DFT results

Within DD-RSH-CAM with spin-orbit coupling, Na2CuAlP2 [Ibam, orthorhombic] is found to have a calculated DD-RSH-CAM E_g(min. direct) − E_g(fundamental) of 0.23 eV.

cesium silver bismuth bromide (Cs2AgBiBr6) [Fm-3m, cubic] was studied in DD-RSH-CAM with spin-orbit coupling, where its calculated DD-RSH-CAM E_g(min. direct) − E_g(fundamental) equals 0.64 eV.

beta-NaFeO2-type zinc germanium nitride was studied in DD-RSH-CAM with spin-orbit coupling, where its calculated DD-RSH-CAM E_g(min. direct) − E_g(fundamental) equals 0.00 eV.

pyrite-type magnesium ditelluride [Pa-3, cubic] was studied in DD-RSH-CAM with spin-orbit coupling, where its calculated DD-RSH-CAM E_g(min. direct) − E_g(fundamental) equals 0.00 eV.

Within DD-RSH-CAM with spin-orbit coupling, RbTlSe2 [I4/mcm, tetragonal] is found to have a calculated DD-RSH-CAM E_g(min. direct) − E_g(fundamental) of 0.04 eV.

Within DD-RSH-CAM with spin-orbit coupling, CsLiHg2Br6 [P1] is found to have a calculated DD-RSH-CAM E_g(min. direct) − E_g(fundamental) of 0.00 eV.

Within DD-RSH-CAM, PbCl2-type calcium chloride is found to have a calculated DD-RSH-CAM E_g(min. direct) − E_g(fundamental) of 0.02 eV.

Within DD-RSH-CAM with spin-orbit coupling, gallium niobate (GaNbO4) [P-421m, tetragonal] is found to have a calculated DD-RSH-CAM E_g(min. direct) − E_g(fundamental) of 0.00 eV.